First-principles data

At the r²SCAN+rVV10 level, Os₂B₃ (space group P6₃/mmc, No. 194) shows a net magnetic moment of 0.00 μB per atom.
At the r²SCAN level, FeIr7 (space group Fm-3m) shows a largest atomic moment of 3.40 μB, a magnetisation of 0.00 T, a size of the spin polarisation at Fermi level of 0.0 % and a lead of parallel spins over the best other order of -100 meV per magnetic atom.
At the G0W0 from r²SCAN (with r²SCAN's spin-orbit coupling added) level, ZnCaAsH (space group P4/nmm, No. 129) shows a computed least direct gap by G0W0 with spin-orbit coupling of 1.95 eV and a computed excess of the least direct gap over the band gap by G0W0 with spin-orbit coupling of 0.05 eV.
According to r²SCAN, MgZn2-type Tc₂Y has a formation energy of -0.17 eV per atom.
At the r²SCAN+rVV10 level, AuS (space group C2/m, No. 12) shows a density of 9.09 g/cm³, a cohesive energy of 3.49 eV/atom and a states at Fermi level of 0.06 per eV per atom.
At the HSE06 level, ZrPbO₃ (space group R3̄, No. 148) shows a computed band gap of 3.90 eV.
At the r²SCAN+rVV10 level, BiYTe₃ (space group R3m, No. 160) shows a formation energy of -0.95 eV per atom.
At the GGA-PBEsol level, Ga₂RhLi (space group Fm3̄m, No. 225) shows a logarithmic mean energy of the phonons that couple of 10.8 meV, a London penetration depth without defects of 35 nm, a coherence length without defects of 195 nm, a spread of the superconducting gap over the Fermi surface of 48 %, a product of λ and the phonons' mean square energy of 170 meV² and a thermodynamic critical field at 0 K of 37 mT.
At the r²SCAN level, ZrB6 (space group Pm-3m) shows a highest vibration at Γ, without the longitudinal shift of 1385 cm⁻¹ and a lowest optical vibration of -117 cm⁻¹.
According to HSE06, Hf2ON2 (space group Ibca) has a computed band gap of 3.12 eV.
At the r²SCAN level, inverse Heusler AlCoFe₂ shows a formation energy of -0.22 eV per atom.
According to r²SCAN, Al3BC3 (space group P63cm) has a density of 2.66 g/cm³ and an energy above competing phases of -31 meV/atom. Experiment gives Al3BC3 (phase not stated) a density of 2.58 g/cm³ (ceramic).
According to r²SCAN+rVV10, Cs₆OS₂ (space group Fm3̄m, No. 225) has a density of 4.59 g/cm³, an energy above competing phases of 20 meV/atom and a cohesive energy of 2.75 eV/atom.
According to r²SCAN, from the optical spectrum, Au2Ga2Sb (space group I4/mmm) has a plasma energy of the free electrons of 7.43 eV.
According to r²SCAN+rVV10, LiBC (space group P6₃/mmc, No. 194) has a computed Kane energy of the transition across the least direct gap of 7.79 eV.
At the r²SCAN level, RbIO₄ (space group I4₁/a, No. 88) shows a computed band gap of 3.26 eV.